First-principles data

- silyl-transfer reaction GaF$_{3}$ + Si$_{2}$H$_{6}$ → Ga(SiH$_{3}$)F$_{2}$ + SiH$_{3}$F in the gas phase: ωB97M-V//ωB97X-D3(BJ) (remark: not checked against measurements) reaction enthalpy at 298 K -100.8 kJ/mol, Gibbs energy of reaction at 100 °C and 1 bar -109.3 kJ/mol, Gibbs energy of reaction at 200 °C and 1 bar -110.9 kJ/mol, Gibbs energy of reaction at 300 °C and 1 bar -112.5 kJ/mol, Gibbs energy of reaction at 400 °C and 1 bar -113.9 kJ/mol